DFT results

La2Ce2O7 (lanthanum cerate) in Fd-3m by HSE06 → calculated smallest direct band-gap energy Eg,dir 4.03 eV
LaN2 (lanthanum nitride) in C2/c by HSE06 → calculated energy gap 0.00 eV
Bi4SeTe2 in R-3m, gap: HSE06, wavelength: 248, period: 100, width: 30, height: 150 by Meep, on r2SCAN → polarization extinction ratio (PER) of the wire grid at 248 nm 13.0 dB, transmittance of the wire-grid polariser at a wavelength of 248 nm 42 %
Zr3N4 in Pnma by an independent-particle absorption spectrum (r2SCAN, shifted to HSE06's gap) → calculated energy of the absorption threshold above the fundamental gap 0.19 eV, double refraction for 589 nm light 0.263, real refractive index (589 nm) 3.31; vs expt.: Zr3N4 (phase not stated): refractive index 3.2